First-principles data

At the r²SCAN level, LiSi2BO6 (C2) shows a formation energy of -2.81 eV/atom. According to r2SCAN+rVV10, CuSe2Br (P21/c) has a theoretical density of 5.00 g/cm^3, an energy relative to the most stable decomposition products of -23 meV atom⁻¹ and an atomization energy per atom of 2.99 eV/atom. At the DFT code (PBE-D3) level, Zn2(acetylenedicarboxylate)(acetylenedicarboxylate)(dabco) shows a magnitude of the CF4 adsorption energy of 19.8 kJ mol⁻¹, a magnitude of the NF3 adsorption energy of 18.5 kJ mol⁻¹, a diameter of the largest included sphere (Di) of 6.91 angstrom and a limiting pore diameter of 5.7 angstrom. At the r2SCAN+rVV10 level, intermetallic Ni3Ga7(110) (Im-3m) (ISPIN = 1) shows a work function φ of 4.46 eV. At the r²SCAN level, intermetallic ScCu2(110) (I4/mmm) shows a surface energy per unit area of 1.41 J/m^2. At the rev-vdW-DF2 level, BiTeCl (P63mc) shows a theoretical density of 6.22 g/cm^3 and an energy relative to the most stable decomposition products of -35 meV atom⁻¹. According to VASP (mBJ), In4As3P subjected to a strain of +0.5% has a log₁₀ C_eeh (direct) of -28.70 cm⁶/s, a log10 of the direct hole Auger coefficient Cp of -28.07 cm⁶/s and a height of the lowest X or L valley of 0.943 eV. At the r2SCAN+rVV10 level, NaSbF4 (P21/c) shows a formation energy of -2.72 eV/atom. According to r2SCAN+rVV10, TaAsS2 (R-3m) has a mean atomic volume of 20.8 Å^3/atom. At the r²SCAN level, KYTh3As5 (potassium yttrium thorium arsenide) (R3m) shows a formation energy of -1.48 eV/atom. At the HSE level, Cs3I2Cl (P-3m1) shows a calculated electronic band gap of 5.37 eV. According to our DFT code (PBEsol), TiN: the TiN(001) surface with 2 Al added and 1 N removed, structure 6806dd has an energy relative to the starting structure of 0.90 eV. According to r2SCAN+rVV10, hcp Cd(10-13) (P63/mmc) has a surface energy per unit area of 0.75 J/m^2. Experiment gives Cd (phase not stated) a mean surface energy of 0.675 J/m² (563 to 573 K). According to r²SCAN, CsK5(IO3)6 (P1) (ISPIN = 1) has a mean atomic volume of 18.2 Å^3/atom. According to r²SCAN, intermetallic ThPb (Fm-3m) has a theoretical density of 10.71 g/cm^3, an energy relative to the most stable decomposition products of -2 meV atom⁻¹, an atomization energy per atom of 4.86 eV/atom and an electronic density of states at the Fermi level N(EF) of 0.24 per eV per atom. In experiments on ThPb (tetragonal, related to α-ThSi2, I41/amd), the density is 12.51 g/cm³ (X-ray density, X-ray powder diffraction). According to r2SCAN+rVV10, the (101) surface of chalcopyrite MgSiP2 (I-42d) has a surface energy per unit area of 1.22 J/m^2. At the r2SCAN+rVV10 level, HgZn2F6 (mercury zinc fluoride) (Pnma) shows a mean atomic volume of 12.4 Å^3/atom. According to DFT-LDA, intermetallic LiSrPd4(041) (Cmmm) has a surface energy per unit area of 1.28 J/m^2. According to r²SCAN, KNi2As2 (potassium nickel arsenide) (C2/m) has a calculated electronic band gap of 0.00 eV. At the r²SCAN level, CN|Ge1Si1|H at +1% strain with 25×10¹² electrons per cm² shows a Stark-induced change in the band gap of 38 meV. According to r²SCAN, PdPtAs (P-62m) has a theoretical density of 13.00 g/cm^3, an energy relative to the most stable decomposition products of 105 meV atom⁻¹, an atomization energy per atom of 4.48 eV/atom and an electronic density of states at the Fermi level N(EF) of 0.56 per eV per atom. At the r²SCAN level, delafossite CuRhO2 (R-3m) shows a theoretical density of 7.04 g/cm^3, an energy relative to the most stable decomposition products of -50 meV atom⁻¹ and an atomization energy per atom of 4.56 eV/atom. At the HSE level, ScGeO2N (P63/mmc) shows a calculated electronic band gap of 3.30 eV. According to Quantum ESPRESSO (PBE, equivalent core), the O-bridged dimer H2N-Si-O-Si-Cl has a ΔBE(O 1s) of -0.69 eV, a ΔBE(N 1s) of -0.10 eV, a Si 2p CLS (left atom) of 1.46 eV and a ΔBE(Si 2p, right atom) of 1.71 eV.